Simulation summary

| Formula | Symmetry | Theory | Result |
|---|---|---|---|
| PtMn3 | R-3m, no. 166 | AM05 | magnetic moment 0.38 μB/atom |
| Y2Ag | I4/mcm | hybrid DFT (HSE06) | lowest optical phonon at the zone centre (negative if imaginary) 57.24 cm⁻¹ |
| SnAgHf4N2 | P-6m2, no. 187 | OFR2 | formation energy -1.09 eV/atom |
| CoAuAgIn2 | P3m1 | MACE-MPA-0 (machine-learned potential) | lowest optical phonon at the zone centre (negative if imaginary) 57.69 cm⁻¹ |